Calculated properties

Calculations on a two-dimensional structure of TbLaTe6 with PBEsol yield an electronic DOS in a window of about ±0.2 eV centered on the Fermi energy of 0.939 states/eV per atom, an electron spin polarization in an energy window around E_F of -73.81 % and a largest on-site spin moment of 5.874 μ_B. Calculations on rutile germanium dioxide (+6.75% shear strain between [100] and [001]) with PBEsol yield a calculated direct gap E_g,dir of 1.551 eV. As measured, unstrained GeO2 (rutile, P42/mnm) has a band gap of 4.68 eV. Calculations on cubic calcium titanate (space group Pm-3m) with r²SCAN yield a crystal density of 3.930 g cm⁻³, a mean distance to the closest neighbouring atom of 2.089 Å, an a-axis lattice constant of 3.858 Å and an average of the 6 shortest interatomic distances from the Ti site of 1.929 Å. When it is measured, a = 3.85 Å (cubic perovskite, pseudocubic). When CaTiO3 (perovskite, Pnma) is measured, the density is 4 g/cm³ (specific gravity). With LDA, we obtain for HfZr2Se6 (space group P-3m1) a calculated energy band gap of 0.0 eV. With PBE+D3(BJ), we obtain for gamma-indium monoselenide (space group R3m) (at 4.5 GPa) an a-axis lattice constant of 3.910 Å, a lattice constant c of 23.72 Å, a crystal density of 6.147 g cm⁻³, a mean distance to the closest neighbouring atom of 2.614 Å, a distance from indium to the closest atom in its first coordination shell of 2.612 Å and a longest In–neighbour distance in the first coordination sphere of 2.723 Å. Measurements on InSe (rhombohedral, R3m) at ambient pressure find a density of 5.53 g/cm³. Measurements on InSe (γ, R3m) at ambient pressure find a = 4.001 Å (single crystal). With PBE+D3, we obtain for Ba3Al2Si2 (space group Immm) (+2% biaxial strain in the (010) plane) an electronic DOS in a window of about ±0.2 eV centered on the Fermi energy of 0.415 states/eV per atom, an E_strained − E_unstrained of 5.690 meV/atom and a mean in-plane stress (negative in compression) of 1.532 GPa. Calculations on Fe4PtPdNi2 (space group Pmm2) with EAM (force field) yield a lowest optical-branch frequency at the BZ center (negative for an imaginary mode) of 99.62 cm-1. Calculations on willemite-II silicon nitride (space group I-43d) (+1.5% uniaxial strain along [001]) with PBE+D3(BJ) yield a calculated energy band gap of 4.0 eV. As measured, unstrained Si3N4 (amorphous) has a band gap of 5.0 eV (298 K).